Computed values

PbTe3 (I4/mmm) was studied in r2SCAN+rVV10, where its calculated band gap with spin-orbit coupling equals 0.00 eV.